single gas-phase pair of neutral Ti and Tc atoms, collision: head-on, energy: CM frame, electronic state: lowest found; scalar-relativistic CCSD(T) (remark: not checked against measurements; less sure, as one determinant describes the pair poorly); distance of closest approach at 1 eV 1.504 Å; distance of closest approach at 3 eV 1.458 Å; distance of closest approach at 10 eV 1.356 Å; distance of closest approach at 300 eV 0.798 Å
bare CoSi$_{2}$(111) slab whose topmost trilayer is Si–Co–Si, Zr atom (bonded to 4 Cl, and to Co and 2 Si of the surface) of intact adsorbed ZrCl4, areal coverage of 0.91 per square nanometer; r²SCAN+rVV10 (remark: at best metastable, as a reacted form is lower); minimum bond distance r$_{min}$(Zr–Cl) 2.35 Å; max. Zr-Cl bond distance 2.56 Å; adsorbate–surface Zr–Co bond length 2.63 Å; adsorbate–surface Zr–Si bond length 3.01 Å; height above the topmost non-hydrogen atom of the adsorbate-free surface 2.2 Å
the gas-phase dissociative electron attachment e⁻ + Ti(vinyl)Cl3 → Ti(vinyl)Cl2 + Cl⁻; r²SCAN-D4//ωB97X-D3(BJ) (remark: not checked against measurements); thermochemical reaction threshold ΔE(0 K) 0.69 eV
polar orthorhombic (Pca21) HfO2 with Sr on 3.12% of the cation sites and compensating vacancies on 1.56% of the O sites, stress-free, one quasi-random Hf31SrO63 cell; r²SCAN+rVV10; crystallographic density 10.312 g/cm3; effective frequency of the polar lattice vibrations 306 cm-1
first transition state of Si-O bond breaking in the wet etching of SiO$_{2}$ by aqueous NH$_{2}$O⁻ (cluster model Si(OSiH$_{3}$)$_{3}$-OH), 3 further explicit waters, etchant at 1 mol/L, associative path; at this point: Si-O forms; B3LYP-D4/C-PCM; Si–O_LG distance (LG: leaving group) 1.630 Å; imaginary-mode frequency ν$_{i}$ (magnitude) 154 cm-1; Si···O distance for the bond being formed 2.421 Å; entering group–reaction centre–leaving group angle 80 °
amorphous 3:1:2 indium-gallium-zinc oxide, O atom (bonded to 3 In and 1 Zn at 1.94 to 2.24 Å), pristine structure from quench run 6; LAK on r²SCAN geometries (remark: such values missed their lab check; a learned potential made the glass); oxygen-17 quadrupolar coupling C_Q 1.82 MHz
cubic O$_{3}$Y$_{2}$, $\mathrm{V_{O}}$ defect, charge +1, spin 1/2, about C1 symmetry, nucleus: Y with 5 O at 2.17 to 2.27 Å, 4.23 Å from the atom with the most spin; DFT-HSE06 (remark: hardly checked against measurements for such a metal; the orbital term is left out, and may be large; the isotropic part lacks core polarization); yttrium-89 principal hyperfine coupling closest to zero -37.1 MHz; ⁸⁹Y principal hyperfine coupling constant (intermediate in magnitude) -37.3 MHz; largest-magnitude principal value of the ⁸⁹Y hyperfine tensor -53.2 MHz
SiO$_{2}$/Si$_{3}$N$_{4}$, O atom (bonded to 2 Si at 1.61 to 1.67 Å with an angle of 125°; 2.3 Å from the defect's centre; 0.8 Å into the amorphous Si3N4 from the interface) at a Si dangling bond (backed by two N and one O) with added Cl (charge 0; 0.1 Å into the amorphous SiO2 from the interface) in a stack; PBEsol ΔSCF on HSE06 geometries (remark: atoms' shifts narrowly missed their lab check; one small model of the interface); E$_{B}$(O 1s, with defect) − E$_{B}$(O 1s, same atom without defect) 0.27 eV; ΔE$_{B}$^initial(O 1s) vs. the same atom without the defect 0.29 eV; O 1s ΔBE, final-state part (with defect minus without, same atom) -0.02 eV
amorphous HfO2 with 6.7 OH per nm², reaction Hf(NEtMe)4 → HfC12H32N4(H)* (in which the surface's O-H bond parts, with what it took from the surface in brackets; Hf(NEtMe)4 = tetrakis(ethylmethylamido)hafnium) at a full inhibitor layer of (dimethylamino)trimethylsilane (bound by SiMe3(NMe2) + H* → SiC3H9* + C2H7N; 2.5 per nm²), less one molecule per cell,, 1.19 nm² cell; r²SCAN+rVV10 (remark: one patch of a glass that a learned potential made); atoms-in-molecules (AIM) charge of the reacting O atom at the transition state -1.34 e; atoms-in-molecules (AIM) charge of the reacting H atom at the transition state 0.57 e; atoms-in-molecules (AIM) charge of the reacting Hf atom at the transition state 2.39 e; atoms-in-molecules (AIM) charge of the reacting N atom at the transition state -1.19 e
clean Si(001)-2×1, reaction PH3(g) → PH2* + H* (dissociative adsorption; PH2 goes to the Si atom and H to the Sn atom) at the two atoms of one dimer (bare Si and bare Sn), 2.36 nm² cell; HSE06-D3(BJ)//r²SCAN+rVV10 (remark: r2SCAN+rVV10 missed its lab check on barriers); E$_{a}$ (relative to the adsorbed state) 1.27 eV; transition-state energy relative to the separated reactants -0.27 eV; activation energy for the back reaction 1.38 eV
pristine Mo(110), ordered monolayer of the carboxylic acid C9H18O2 (R-COOH → RCOO* + ½ H2, R = octyl), packing density 4.09 molecules/nm², 2 per supercell; rev-vdW-DF2 (remark: this kind of calculation missed its lab check; a carboxylate has bent over, and binds through its carbon too); monolayer thickness (top atom of the uncoated surface to top atom of the molecules, excluding H) 9.2 Å
amorphous In-Ga-Zn oxide (In:Ga:Zn = 3:2:1), Zn atom (bonded to 4 O at 1.92 to 2.13 Å), defect-free, quenched sample 2; HSE06 on r²SCAN geometries (remark: such values missed their lab check; a learned potential made the glass); ⁶⁷Zn quadrupole coupling constant (C_Q) 21.7 MHz